First-principles data

- B-O bond-breaking step in the acid hydrolysis of borosilicate glass by aqueous H₃O⁺ (cluster model B(OH)₂-OSi(OH)₃), 4 additional explicit H₂O, etchant at 1 mol L⁻¹, alternative pathway (associative) rather than the lowest found: ωB97M-V/C-PCM//B3LYP-D4 (remark: this method missed its lab check; probably too high, as the hydronium must stay beside the bond) Gibbs energy of activation at 25 °C taken as the largest increase from the reactants or any preceding minimum 77.1 kJ/mol
- the aqueous oxidation of the Si-Si bond of SiH2-SiH2 in the ring SiH2(SiH2)5 (a cluster model of amorphous silicon) by H2O2, 3 further explicit waters, etchant at 1 mol/L, multistep oxidation: LC-ωPBE-D3(BJ)/SMD//B3LYP-D4 (remark: this method missed its lab check) Gibbs energy of activation at 25 °C taken as the largest increase from the reactants or any preceding minimum 150.3 kJ/mol, decadic logarithm of the Eyring–Polanyi rate per bond in s⁻¹ at 25 °C with etchant at 1 mol dm⁻³ -13.5